rhombohedral Ge2O3 [No. 148]; r2SCAN+rVV10; K_0 53 GPa
Sc3Ni4Ge4 [Immm]; r2SCAN; K_0 140 GPa